Ru [P63/mmc], cleavage fracture on a (0001) plane decorated with Pd_Ru substitutional defects, 3.95 Pd atoms/nm² (1 per 4 primitive surface cells), charge-neutral supercell, cleaved between atomic layers 2.13 Å apart / RPBE on rescaled r2SCAN geometries (remark: not checked against measurements) / change in unrelaxed cleavage energy per Pd atom with respect to the pristine crystal: -0.93 eV / rigid-block cohesive strength estimated at the separation of maximum traction in r2SCAN: 31.7 GPa / peak traction change Δσ_max/σ_max,0 relative to the pure crystal (estimated at the r²SCAN peak opening): -9.1 %